Calculated properties

ordered Ga₀.₂₅Al₀.₇₅P (No. 215), aluminum-site scandium, ordered alloy by r2SCAN with HSE06 band edges => only stable charge state q 0.00 e